According to RPBE, the (100) surface of La2SeS2 [Pnma] has an Ead of N using RPBE of 1.98 eV.